DFT results

Ni2MnIrO8 in Cmmm by r²SCAN+U → plasma frequency 2.15 eV, rms Fermi velocity 2.37 ×10⁵ m/s, resistivity times mean free path 28.7 ×10⁻¹⁶ Ω m², lowest plasma frequency 1.80 eV, highest plasma frequency 2.56 eV, resistivity times mean free path along best axis 22.7 ×10⁻¹⁶ Ω m²
cubic CuPd12Y4 in Im-3m by DFT-r2SCAN → plasma frequency 3.75 eV, rms Fermi velocity 6.15 ×10⁵ m/s, resistivity times mean free path 22.7 ×10⁻¹⁶ Ω m²
orthorhombic AuPd3B in Amm2 by DFT-r2SCAN → plasma frequency 6.07 eV, rms Fermi velocity 7.87 ×10⁵ m/s, resistivity times mean free path 10.8 ×10⁻¹⁶ Ω m², lowest plasma frequency 5.85 eV, highest plasma frequency 6.23 eV, resistivity times mean free path along best axis 10.7 ×10⁻¹⁶ Ω m²
MgRuSn2 in Cmcm by DFT-r2SCAN → plasma frequency 2.83 eV, rms Fermi velocity 5.06 ×10⁵ m/s, resistivity times mean free path 33.2 ×10⁻¹⁶ Ω m², lowest plasma frequency 2.46 eV, highest plasma frequency 3.16 eV, resistivity times mean free path along best axis 27.0 ×10⁻¹⁶ Ω m²